First-principles data

hybrid DFT (HSE06) predicts that a neutral N vacancy (next to 2 Ga and 2 In) in In2GaAlN4 [Amm2] (32-atom cell, from the pure elements) (remark: doubtful: it includes the strain energy of another functional's geometry) has a formation enthalpy of 2.48 eV. PBEsol+D3 predicts that a neutral interstitial oxygen atom (O_{i}) in AgIn4AlSe8 [P-42m] (28-atom simulation cell, with respect to the elemental phases) (remark: doubtful: it includes the strain energy of another functional's geometry) has a formation enthalpy of -1.30 eV. hybrid DFT (HSE06) gives neutral antisite tantalum on the tungsten sublattice (Ta_{W}) (8-fold site) in TaW2Mo [P4mm] (32-atom simulation cell, with respect to the elemental phases) (remark: doubtful: it includes the strain energy of another functional's geometry) a formation enthalpy of -0.28 eV. PBEsol+D3(BJ) gives a neutral Ga-on-In antisite in In2GaAl3Sb6 [Pmm2] (48-atom cell, from the pure elements) (remark: doubtful: it includes the strain energy of another functional's geometry) a formation enthalpy of 0.00 eV. DFT (PBEsol) predicts that a neutral tin vacancy defect (Vac_{Sn}) (site 2 of 3) in InAuNiSn [P3m1] (36-atom simulation cell, with respect to the elemental phases) (remark: doubtful) has a formation enthalpy of 2.27 eV. optPBE-vdW gives a neutral magnesium vacancy defect (Vac_{Mg}) in SrMg2Ag9 [R-3m] (48-atom simulation cell, with respect to the elemental phases) (remark: doubtful: it includes the strain energy of another functional's geometry) a formation enthalpy of 1.24 eV. SevenNet-0 (machine-learned potential) gives a neutral manganese vacancy defect (Vac_{Mn}) (next to 2 Fe, 4 Mn and 8 Ni) in Mn4FeNi5 [C2/m] (30-atom simulation cell, with respect to the elemental phases) a formation enthalpy of 1.35 eV. hybrid DFT (HSE06) gives a neutral silicon vacancy defect (Vac_{Si}) (site 2 of 2) in SrLaRu2Si2 [P4mm] (24-atom simulation cell, with respect to the elemental phases) (remark: doubtful: it includes the strain energy of another functional's geometry) a formation enthalpy of 3.71 eV.